DFT results

Within DFT-HSE06, Pb4Zr3TiO12 in I4mm is found to have a calculated SOC-corrected band gap of 3.01 eV, a mass density of 7.87 g/cm3 and an energy relative to competing phases of 48 meV atom⁻¹.
A neutral missing O atom in Li8Mn13O32 in R32 was studied in DFT-r2SCAN, where its change in net spin moment caused by a single vacancy equals 2 μ_B.